Computed values

Q: What does one-shot HSE06 on r2SCAN+rVV10 orbitals and geometries give for the 6-cation-layer unsupported (101) slab of polar Pmn2_1 HfO₂ (indices referred to a 3.4 × 5.1 × 3.8 Å cell, 1 F⁻ adsorbed on the positive surface and as many F substituting for O on the negative surface per 26 Å² cell) (remark: not checked against measurements; it may have no barrier to the lower form; only metastable; the k-mesh can miss a band edge)?
A: The EA (bulk band edge, positive polar face) is 2.20 eV and the bulk-based EA of the negatively polarized surface is 2.17 eV.

Q: What does B3LYP-D4/C-PCM give for the aqueous cleavage of the Si-H bond of Si(AsH2)(SiH3)(OH)-H (a cluster model of silicon with arsenic) by F⁻ (3 further explicit waters, etchant at 1 mol/L, associative path) (remark: this method missed its lab check)?
A: The Gibbs free energy increase at 25 °C between the two points that define the ωB97M-V barrier is 105.2 kJ mol⁻¹.

Task: estimate the HSE06 on r2SCAN geometries result for an O atom (bonded to 3 In and 1 Ga at 1.95 to 2.64 Å) in a-InGaZnO (In:Ga:Zn = 10:1:1) (quenched, defect-free, sample ID 3) (remark: such values missed their lab check; a learned potential made the glass).
Answer: electric quadrupole coupling constant C_Q of the O-17 nucleus 3.70 MHz

Task: estimate the r2SCAN+rVV10 result for the band of the antisymmetric deformation of SiH3 bonded to O (2 modes per cell) at the reacting site before the step O-H* + O-SiH3* → (O)2SiH2* + H2 (earlier: SiH3(NiPr2) binds at O-H and loses NiPr2 as HNiPr2) on amorphous SiO2 with 4.1 OH per nm² (1.5 nm² cell) (remark: such values missed their lab check in r2SCAN+rVV10; one small patch, and a learned potential made the glass).
Answer: intensity-weighted centroid of the harmonic frequencies 961 cm-1 and harmonic frequency ω of the deuterated analog (D for H) 694 cm-1

Task: estimate the rev-vdW-DF2 result for an ordered monolayer of the amine C18H39N (R-NH2 → RNH2*, R = octadecyl) on clean W(110) (surface density 4.72 molecules per nm², 1 in each cell) (remark: this kind of calculation missed its lab check; such changes were mostly too negative).
Answer: coating-induced work function change -2.93 eV

Task: estimate the LAK on r2SCAN geometries result for Al-doped InGaZnO₄ (R3m, 6.25% of Zn sites, 7.7×10²⁰ cm⁻³) (periodically doped crystal, Ga and Zn segregated by layer, neutral dopants, cell held at the pristine r2SCAN size and shape, no spin-orbit interaction) (remark: the same calculation in HSE06 missed its lab check).
Answer: height of the Fermi level above the valence band top 2.982 eV, shift of the absorption edge to higher energy 1.012 eV, electron optical effective mass 0.396 mₑ and ħω_p 1.63 eV

Task: estimate the RPBE//rev-vdW-DF2 result for loss of one H atom from adsorbed C₂H₂ to the surface, forming CHC* and H*, on Si-terminated Mo₅Si₃(110) (remark: not checked against measurements).
Answer: ΔrE for separately adsorbed species 0.55 eV

Task: estimate the r2SCAN-D4//ωB97X-D3(BJ) result for the reaction of Ga(C₂H₅)₃ with HI to form Ga(C₂H₅)₂I and C₂H₆ in the gas phase.
Answer: ΔH of reaction at 298 K -173.5 kJ mol⁻¹

Q: What does scalar-relativistic Hartree-Fock give for a free pair of neutral iron and xenon atoms (lowest unrestricted SCF solution located) (remark: unlike r2SCAN's)?
A: The excess of α over β electrons at an interatomic distance of 0.4 Å is 0.00, the excess of α over β electrons at an interatomic distance of 1.5 Å is 4, the excess of α over β electrons at an interatomic distance of 1.6 Å is 4 and the excess of α over β electrons at an interatomic distance of 1.8 Å is 4.

Task: estimate the GGA-PBEsol result for the Mo solute atom at the (111) surface of cubic copper (space group Fm3̄m) (fcc-site adsorption of atomic Mo on the terrace, line density 1 per 7.6 Å of step, non-reconstructed (332) vicinal face with close-packed B steps (triangular risers), 11.7 Å terrace width) (remark: not checked against measurements; on a coarse k-mesh).
Answer: site energy referenced to the most favourable on-terrace adatom site 0.03 eV

Task: estimate the LAK ΔSCF on r2SCAN geometries result for an O atom (neighbours Zn at 1.88 Å (which has 4 O), Zn at 1.98 Å (3 O), Zn at 2.04 Å (4 O), In at 2.49 Å (6 O); 2.61 Å from the defect) at an O vacancy holding one H (charge +1; as H on metal; the missing O was bonded to 1 In and 3 Zn; nearest metals Zn at 1.8 Å, Zn at 2.0 Å, In at 2.2 Å, Zn at 2.6 Å and Ga at 3.3 Å) in InGaZnO₄ (amorphous) (remark: not checked against measurements; a learned potential made the glass; without the cell's charged background, about 0.2 eV higher per unit of positive charge).
Answer: O 1s XPS binding energy shift vs. the mean over O atoms in the defect-free film -0.21 eV

Task: estimate the HSE result for O interstitial in amorphous In-Ga-Zn-O (In:Ga:Zn = 3:1:1) (at a site where it rests at charge 0 as a peroxide ion, with O bonded to Ga at 1.95 Å, Zn at 2.14 Å, In at 2.30 Å, and O bonded to Zn at 2.09 Å, In at 2.26 Å, In at 2.43 Å, Fermi level at the conduction band minimum, against ½O2) (remark: a learned potential made the glass; not checked against measurements, and a related check on crystals missed; one site in one model).
Answer: defect formation energy, q = 0 1.01 eV

Task: estimate the r²SCAN result for P impurity at the Σ9 (114)[11̄0] symmetric tilt grain boundary in body-centered cubic Mo (most favorable interstitial site, 1 solute per 0.84 nm² of boundary) (remark: this method missed its lab check).
Answer: impurity segregation energy with respect to the substitutional position in bulk Mo (negative = attractive) -1.89 eV

Q: What does rev-vdW-DF2 give for As in place of one Ni atom in the top plane of the ferromagnetic Ni(111) surface?
A: The height h of As above the top atoms of the bare surface is 0.12 angstrom, the Δr(As) relative to the lattice site is 0.12 angstrom, the As–Ni nearest-neighbour distance is 2.49 angstrom, the Bader net atomic charge Q(As) is -0.14 e, the change in the slab's magnetic moment is -2.1 μB and the Δr_max (host atoms) is 0.02 angstrom.

Q: What does PBE0-D3(BJ) give for gaseous Mn(EtCp)2 (remark: a ground state's spin is unsure)?
A: The total dipole moment is 0.92 D, the HOMO level is -5.17 eV, the computed ε_LUMO − ε_HOMO is 4.13 eV, the zero-point vibrational energy (ZPVE) is 741.3 kJ mol⁻¹, the S°(298 K) is 495 J/(mol K) and the wavenumber of the strongest IR-active mode in the harmonic approximation is 3126 cm-1.

Q: What does r2SCAN on r2SCAN+rVV10 geometries give for the adsorbed product of the step O-AlEt2* + H2O → O-AlEt(OH)* + C2H6 (earlier: AlEt3 monomer binds at O-H and loses Et as C2H6) on hydroxylated (0001) surface of α-Al₂O₃ with a bridging OH density of 15.3 nm⁻² (adsorbate coverage of 0.73 per nm²) (remark: the product may have lower forms)?
A: The ΔVL on adsorption with respect to the adsorbate-free substrate is 0.38 eV.